A (112) slab of tetragonal NbNi12Ga3 in P4/mmm was studied in r²SCAN, where its electron work function equals 4.59 eV.

tetragonal Hf2Zn3Al3 in P4mm was studied in r²SCAN, where its B0 equals 115 GPa.

Within r²SCAN, Sb in dilute solid solution in monoclinic Hf2Zr2N3 in C2/m is found to have a Sb solution enthalpy of 3.63 eV, a heat of solution of antimony at its solubility limit of 5.48 eV and a lattice volume change per dissolved antimony atom of 9.2 Å3.

Within the study of a defect (r²SCAN, against HSE06's band edges), a S(i) center in orthorhombic YAl2N3 in Cmc21 is found to have a defect formation enthalpy at mid-gap EF under the growth conditions most favourable to the defect of 5.01 eV and a formation energy of the interstitial with the Fermi level at midgap, referenced to the pure element of 2.83 eV.